Simulation summary

compound & case & theory & remark & C_Q (e²qQ/h) of ¹⁷O [MHz] \\
\hline
a-InGaZnO$_4$ cooled at a rate of 270 × 10¹² K/s & O atom (bonded to 3 In and 1 Ga at 1.89 to 2.35 Å), defect-free, quenched sample 1 & LAK on r²SCAN geometries & such values missed their lab check; a learned potential made the glass & 1.90 \\